Simulation summary

ScMg2Sn in P4/mmm
functional: the Boltzmann equation for a metal (on r2SCAN's electron-phonon coupling, with PBEsol's spin-orbit correction)
electron mean free path λ at 300 K (r2SCAN, with any SOC correction): 17.5 nm
ρph(300 K) from r2SCAN with any SOC correction: 10.28 uOhm cm
r2SCAN resistivity of a square wire of width 8 nm at 300 K, including any spin-orbit correction: 29.7 uOhm cm
r2SCAN Drude scattering time τ of electrons at 300 K, including any SOC correction: 22.7 fs
r2SCAN electrical resistivity anisotropy ratio (max/min, including any SOC correction): 1.20
phonon-limited resistivity at 300 K along the most conductive direction (r2SCAN, with any spin-orbit correction): 9.71 uOhm cm

BaAuSn in Imm2
functional: the Boltzmann equation for a metal (on r2SCAN's electron-phonon coupling, with PBEsol's spin-orbit correction)
electron mean free path λ at 300 K (r2SCAN, with any SOC correction): 13.4 nm
ρph(300 K): 61.39 uOhm cm
r2SCAN resistivity of a square wire of width 8 nm at 300 K, including any spin-orbit correction: 94.6 uOhm cm
r2SCAN Drude scattering time τ of electrons at 300 K, including any SOC correction: 18.0 fs
r2SCAN electrical resistivity anisotropy ratio (max/min, including any SOC correction): 2.35
phonon-limited resistivity at 300 K along the most conductive direction (r2SCAN, with any spin-orbit correction): 44.38 uOhm cm

Y3InN2 in P6_3/mmc
functional: phonons alone in r2SCAN, at 300 K
electron mean free path λ at 300 K (r2SCAN, with any SOC correction): 6.3 nm
ρph(300 K) from r2SCAN with any SOC correction: 34.90 uOhm cm

V2C in P-3m1
functional: phonons alone in r2SCAN, at 300 K
electron mean free path λ at 300 K (r2SCAN, with any SOC correction): 10.6 nm
ρph(300 K): 24.14 uOhm cm

Sc5Zr3N8 in R-3m
functional: phonons alone in r2SCAN, at 300 K
electron mean free path λ at 300 K (r2SCAN, with any SOC correction): 11.3 nm
ρph(300 K): 11.79 uOhm cm

Y2NiZnSi2 in Pmm2
functional: phonons alone in r2SCAN, at 300 K
electron mean free path λ at 300 K (r2SCAN, with any SOC correction): 5.9 nm
ρph(300 K): 30.31 uOhm cm

Pt7Sb in Fm-3m
functional: the Boltzmann equation for a metal (on r2SCAN's electron-phonon coupling, with PBEsol's spin-orbit correction)
electron mean free path λ at 300 K (r2SCAN, with any SOC correction): 2.6 nm
ρph(300 K) from r2SCAN with any SOC correction: 70.99 uOhm cm
r2SCAN resistivity of a square wire of width 8 nm at 300 K, including any spin-orbit correction: 83.4 uOhm cm
r2SCAN Drude scattering time τ of electrons at 300 K, including any SOC correction: 6.9 fs
ratio of the resistivity along the least conductive direction to that along the most conductive: 1.00
ρph(300 K) along the most conductive axis: 70.99 uOhm cm

KAgSn3 in I4mm
functional: the Boltzmann equation for a metal (on r2SCAN's electron-phonon coupling, with PBEsol's spin-orbit correction)
electron mean free path λ at 300 K (r2SCAN, with any SOC correction): 6.2 nm
ρph(300 K) from r2SCAN with any SOC correction: 34.75 uOhm cm
r2SCAN resistivity of a square wire of width 8 nm at 300 K, including any spin-orbit correction: 38.5 uOhm cm
r2SCAN Drude scattering time τ of electrons at 300 K, including any SOC correction: 6.7 fs
ratio of the resistivity along the least conductive direction to that along the most conductive: 7.77
ρph(300 K) along the most conductive axis: 24.66 uOhm cm

SrCu4Si2 in Cmmm
functional: phonons alone in r2SCAN, at 300 K
electron mean free path λ at 300 K (r2SCAN, with any SOC correction): 8.6 nm
ρph(300 K) from r2SCAN with any SOC correction: 13.13 uOhm cm

Zr4CN3 in R-3m
functional: phonons alone in r2SCAN, at 300 K
electron mean free path λ at 300 K (r2SCAN, with any SOC correction): 5.9 nm
ρph(300 K) from r2SCAN with any SOC correction: 16.95 uOhm cm

Zr6NiSb2 in P-62m
functional: the Boltzmann equation for a metal (on r2SCAN's electron-phonon coupling, with PBEsol's spin-orbit correction)
electron mean free path λ at 300 K (r2SCAN, with any SOC correction): 3.6 nm
ρph(300 K) from r2SCAN with any SOC correction: 56.00 uOhm cm
r2SCAN resistivity of a square wire of width 8 nm at 300 K, including any spin-orbit correction: 28.0 uOhm cm
r2SCAN Drude scattering time τ of electrons at 300 K, including any SOC correction: 9.2 fs
ratio of the resistivity along the least conductive direction to that along the most conductive: 6.95
ρph(300 K) along the most conductive axis: 24.03 uOhm cm

Rh7Pd in Fm-3m
functional: phonons alone in r2SCAN, at 300 K
electron mean free path λ at 300 K (r2SCAN, with any SOC correction): 4.8 nm
ρph(300 K) from r2SCAN with any SOC correction: 8.69 uOhm cm

MoAlSi in P3_212
functional: phonons alone in r2SCAN, at 300 K
electron mean free path λ at 300 K (r2SCAN, with any SOC correction): 4.4 nm
ρph(300 K) from r2SCAN with any SOC correction: 47.00 uOhm cm

Sc2MgSi2 in P4/mbm
functional: phonons alone in r2SCAN, at 300 K
electron mean free path λ at 300 K (r2SCAN, with any SOC correction): 10.2 nm
ρph(300 K) from r2SCAN with any SOC correction: 29.42 uOhm cm

Ta3Zn3N in Fd-3m
functional: the Boltzmann equation for a metal (on r2SCAN's electron-phonon coupling, with PBEsol's spin-orbit correction)
electron mean free path λ at 300 K (r2SCAN, with any SOC correction): 1.2 nm
ρph(300 K): 327.86 uOhm cm
r2SCAN resistivity of a square wire of width 8 nm at 300 K, including any spin-orbit correction: 362.7 uOhm cm
r2SCAN Drude scattering time τ of electrons at 300 K, including any SOC correction: 4.8 fs
r2SCAN electrical resistivity anisotropy ratio (max/min, including any SOC correction): 1.00
phonon-limited resistivity at 300 K along the most conductive direction (r2SCAN, with any spin-orbit correction): 327.86 uOhm cm

Zr4Cu3 in I4/mmm
functional: phonons alone in r2SCAN, at 300 K
electron mean free path λ at 300 K (r2SCAN, with any SOC correction): 4.1 nm
ρph(300 K) from r2SCAN with any SOC correction: 40.18 uOhm cm

Rh4Ge3As in Pm
functional: phonons alone in r2SCAN, at 300 K
electron mean free path λ at 300 K (r2SCAN, with any SOC correction): 5.4 nm
ρph(300 K): 45.22 uOhm cm

Nb2RuB2 in P4/mnc
functional: phonons alone in r2SCAN, at 300 K
electron mean free path λ at 300 K (r2SCAN, with any SOC correction): 2.8 nm
ρph(300 K): 65.68 uOhm cm

Nb5N6 in P6_3/mcm
functional: phonons alone in r2SCAN, at 300 K
electron mean free path λ at 300 K (r2SCAN, with any SOC correction): 1.3 nm
ρph(300 K) from r2SCAN with any SOC correction: 157.30 uOhm cm

Cu3Au-type TiPt3
functional: the Boltzmann equation for a metal (on r2SCAN's electron-phonon coupling, with PBEsol's spin-orbit correction)
electron mean free path λ at 300 K (r2SCAN, with any SOC correction): 28.0 nm
ρph(300 K) from r2SCAN with any SOC correction: 20.27 uOhm cm
r2SCAN resistivity of a square wire of width 8 nm at 300 K, including any spin-orbit correction: 76.6 uOhm cm
r2SCAN Drude scattering time τ of electrons at 300 K, including any SOC correction: 51.9 fs
r2SCAN electrical resistivity anisotropy ratio (max/min, including any SOC correction): 1.00
phonon-limited resistivity at 300 K along the most conductive direction (r2SCAN, with any spin-orbit correction): 20.27 uOhm cm

La2SbO in P4/nmm
functional: the Boltzmann equation for a metal (on r2SCAN's electron-phonon coupling, with PBEsol's spin-orbit correction)
electron mean free path λ at 300 K (r2SCAN, with any SOC correction): 5.2 nm
ρph(300 K): 46.86 uOhm cm
r2SCAN resistivity of a square wire of width 8 nm at 300 K, including any spin-orbit correction: 44.3 uOhm cm
r2SCAN Drude scattering time τ of electrons at 300 K, including any SOC correction: 10.1 fs
r2SCAN electrical resistivity anisotropy ratio (max/min, including any SOC correction): 7.97
phonon-limited resistivity at 300 K along the most conductive direction (r2SCAN, with any spin-orbit correction): 33.20 uOhm cm

MgSn2Sb2 in Cmc2_1
functional: the Boltzmann equation for a metal (on r2SCAN's electron-phonon coupling, with PBEsol's spin-orbit correction)
electron mean free path λ at 300 K (r2SCAN, with any SOC correction): 4.3 nm
ρph(300 K) from r2SCAN with any SOC correction: 199.86 uOhm cm
r2SCAN resistivity of a square wire of width 8 nm at 300 K, including any spin-orbit correction: 172.3 uOhm cm
r2SCAN Drude scattering time τ of electrons at 300 K, including any SOC correction: 7.5 fs
r2SCAN electrical resistivity anisotropy ratio (max/min, including any SOC correction): 3.59
phonon-limited resistivity at 300 K along the most conductive direction (r2SCAN, with any spin-orbit correction): 127.95 uOhm cm

rock-salt YSe in Fm-3m
functional: phonons alone in r2SCAN, at 300 K
electron mean free path λ at 300 K (r2SCAN, with any SOC correction): 3.0 nm
ρph(300 K): 37.09 uOhm cm

La3MgO in Pm-3m
functional: phonons alone in r2SCAN, at 300 K
electron mean free path λ at 300 K (r2SCAN, with any SOC correction): 5.4 nm
ρph(300 K) from r2SCAN with any SOC correction: 26.02 uOhm cm